Simulation summary

When the reaction HfH₂F(g) → HfH₂(g) + F(g) is calculated with B2GP-PLYP-D3(BJ)//ωB97X-D3(BJ) (remark: not checked against measurements; a structure keeps a stray imaginary mode), the 0 K bond dissociation energy is 7.15 eV. We ran CCSD(T)//ωB97X-D3(BJ) on the gas-phase dissociation AlBr3(OMe2) → AlBr3 + Me2O (remark: not checked against measurements) and found that its 0 K bond dissociation energy is 1.38 eV. We ran PBE0-D3(BJ)//ωB97X-D3(BJ) on the gas-phase dissociation BrNO → NO + Br (remark: not checked against measurements) and found that its 0 K bond dissociation energy is 1.24 eV. We ran CCSD(T)//ωB97X-D3(BJ) on the reaction Zn(GeH₃)Cl(g) → Zn(GeH₃)(g) + Cl(g) (remark: not checked against measurements) and found that its 0 K bond dissociation energy is 4.60 eV. When the gas-phase dissociation SiF2(SH) → SiF2 + SH is calculated with CCSD(T)//ωB97X-D3(BJ) (remark: not checked against measurements), the 0 K bond dissociation energy is 1.72 eV. We ran ωB97M-V//ωB97X-D3(BJ) on Al(SiH₃)Cl₂ → AlCl₂ + SiH₃ (gas phase) (remark: not checked against measurements) and found that its 0 K bond dissociation energy is 3.07 eV. We ran B2GP-PLYP-D3(BJ)//ωB97X-D3(BJ) on the reaction SiF₂(OH)₂(g) → SiF(OH)₂(g) + F(g) (remark: not checked against measurements) and found that its 0 K bond dissociation energy is 6.98 eV. When the gas-phase dissociation InMe2(OH) → InMe(OH) + CH3 is calculated with ωB97M-V//ωB97X-D3(BJ) (remark: not checked against measurements), the 0 K bond dissociation energy is 2.67 eV. When the gas-phase dissociation SiH3(dmp) → SiH3 + dmp (dmp: 3-dimethylaminopropyl) is calculated with ωB97M-V//ωB97X-D3(BJ) (remark: not checked against measurements), the 0 K bond dissociation energy is 3.72 eV. When the gas-phase dissociation Ca(O2CH) → Ca + O2CH is calculated with r²SCAN-D4//ωB97X-D3(BJ) (remark: not checked against measurements), the 0 K bond dissociation energy is 4.81 eV. We ran PBE0-D3(BJ)//ωB97X-D3(BJ) on the gas-phase dissociation SiMe2(OtBu) → SiMe2 + OtBu (remark: not checked against measurements) and found that its 0 K bond dissociation energy is 3.82 eV. We ran r²SCAN-D4//ωB97X-D3(BJ) on the reaction TeOCl₂(g) → TeOCl(g) + Cl(g) (remark: not checked against measurements) and found that its 0 K bond dissociation energy is 2.66 eV. We ran PBE0-D3(BJ)//ωB97X-D3(BJ) on the reaction Co(O)H₂(g) → Co(O)H(g) + H(g) (remark: not checked against measurements; the double hybrid and the other functionals disagree; a species has a lower, rearranged form; the neutral has a lower form) and found that its 0 K bond dissociation energy is 1.24 eV. When the gas-phase dissociation ReO3(OMe) → ReO3 + OCH3 is calculated with B2GP-PLYP-D3(BJ)//ωB97X-D3(BJ) (remark: not checked against measurements), the 0 K bond dissociation energy is 4.39 eV. When ScI₂(OH) → ScI₂ + OH (gas phase) is calculated with PBE0-D3(BJ)//ωB97X-D3(BJ) (remark: not checked against measurements), the 0 K bond dissociation energy is 5.32 eV. When the gas-phase dissociation LiF → Li + F is calculated with r²SCAN-D4//ωB97X-D3(BJ) (remark: not checked against measurements), the 0 K bond dissociation energy is 5.74 eV. We ran r²SCAN-D4//ωB97X-D3(BJ) on the reaction CrF₂(g) → CrF(g) + F(g) (remark: not checked against measurements) and found that its 0 K bond dissociation energy is 5.11 eV. When the gas-phase dissociation GaMeCl2 → GaMeCl + Cl is calculated with CCSD(T)//ωB97X-D3(BJ) (remark: not checked against measurements), the 0 K bond dissociation energy is 4.41 eV. We ran CCSD(T)//ωB97X-D3(BJ) on the gas-phase dissociation TiHCl3 → TiCl3 + H (remark: not checked against measurements; some of this molecule's thresholds have a large triples correction) and found that its 0 K bond dissociation energy is 2.26 eV. We ran PBE0-D3(BJ)//ωB97X-D3(BJ) on Ni(CO)₂(PF₃) → Ni(CO)(PF₃) + CO (gas phase) (remark: not checked against measurements) and found that its 0 K bond dissociation energy is 1.61 eV. We ran ωB97M-V//ωB97X-D3(BJ) on the gas-phase dissociation Si(SiH3)Cl3 → SiCl3 + SiH3 (remark: not checked against measurements) and found that its 0 K bond dissociation energy is 3.36 eV. When the gas-phase dissociation TeCl(SMe) → Te(SMe) + Cl is calculated with CCSD(T)//ωB97X-D3(BJ) (remark: not checked against measurements), the 0 K bond dissociation energy is 2.58 eV. When the gas-phase dissociation Si(OMe)3(OiPr) → Si(OMe)3 + OiPr is calculated with r²SCAN-D4//ωB97X-D3(BJ) (remark: not checked against measurements), the 0 K bond dissociation energy is 5.06 eV. When the gas-phase dissociation nPrSH → CH3CH2CHSH + H (parent molecule: 1-propanethiol) is calculated with r²SCAN-D4//ωB97X-D3(BJ) (remark: not checked against measurements), the 0 K bond dissociation energy is 3.73 eV. We ran ωB97M-V//ωB97X-D3(BJ) on the gas-phase dissociation Te(OMe) → Te + OCH3 (remark: not checked against measurements) and found that its 0 K bond dissociation energy is 2.07 eV. We ran ωB97M-V//ωB97X-D3(BJ) on the reaction MoO₂Br₂(g) → MoO₂Br(g) + Br(g) (remark: not checked against measurements) and found that its 0 K bond dissociation energy is 3.39 eV. We ran ωB97M-V//ωB97X-D3(BJ) on the reaction NbCl₅(PH₃)(g) → NbCl₄(PH₃)(g) + Cl(g) (remark: not checked against measurements) and found that its 0 K bond dissociation energy is 2.76 eV. When the reaction PbS₂(g) → PbS(g) + S(g) is calculated with ωB97M-V//ωB97X-D3(BJ) (remark: not checked against measurements), the 0 K bond dissociation energy is 1.81 eV. We ran PBE0-D3(BJ)//ωB97X-D3(BJ) on the gas-phase dissociation CH2CN → CN + CH2 (parent molecule: cyanomethyl radical) (remark: not checked against measurements) and found that its 0 K bond dissociation energy is 6.13 eV. When the gas-phase dissociation RhF(OH) → Rh(OH) + F is calculated with PBE0-D3(BJ)//ωB97X-D3(BJ) (remark: not checked against measurements), the 0 K bond dissociation energy is 4.36 eV. We ran CCSD(T)//ωB97X-D3(BJ) on the gas-phase dissociation Pt(CO) → Pt + CO (remark: not checked against measurements; includes a large, rough spin-orbit shift; a ground state's spin is unsure) and found that its 0 K bond dissociation energy is 2.87 eV. We ran r²SCAN-D4//ωB97X-D3(BJ) on the gas-phase dissociation MoCl3(OEt) → MoCl2(OEt) + Cl (remark: not checked against measurements) and found that its 0 K bond dissociation energy is 3.61 eV.